DFT results

The (123) surface plane of kesterite Cu2ZnGeS4 in I-4 was studied in r²SCAN (remark: may be polar), where its surface formation energy equals 0.61 J/m^2.